r²SCAN+SOC gives orthorhombic Pt2NiGe (space group #69) (remark: The undoped crystal's own electrons and holes change the coefficient by 10 μV/K or more up to 10²¹ per cm³ at 300 K, up to 10²¹ at 600 K and up to 10²¹ at 900 K, and the second set's often at heavier doping and lower temperature too. Those values, of which some even have their sign reversed, hang on the overlap, and on giving electrons and holes the same relaxation time. HSE06 gives these bands no gap) a undoped Seebeck coefficient (a, 300 K) of 16 μV/K, a undoped Seebeck coefficient (a, 600 K) of 3 μV/K, a undoped Seebeck coefficient (a, 900 K) of -28 μV/K, a undoped Seebeck coefficient (b, 300 K) of 18 μV/K, a undoped Seebeck coefficient (b, 600 K) of 11 μV/K and a undoped Seebeck coefficient (b, 900 K) of -15 μV/K.
DFT (r2SCAN) predicts that luzonite Ga3AlAs4 (space group P-43m) has a rms displacement along one axis at 298 K (Ga) of 0.092 Å, a rms displacement along one axis at 298 K (Al) of 0.090 Å and a rms displacement along one axis at 298 K (As) of 0.084 Å.
r²SCAN+rVV10 predicts that monoclinic Sc2SnTe4 (space group #12) (300 K) has a median free path (heat carriers) of 16 nm, a median speed (heat carriers) of 1.6 km/s and a median lifetime (heat carriers) of 9.8 ps.
DFT (r2SCAN) predicts that monoclinic ScWN3 (space group #11) (600 K) has a cubic forces at classical thermal displacements percent of harmonic of 18, a four phonon percent of heat carrying phonons scattering of 6 and a tunnelling percent of conductivity of 5.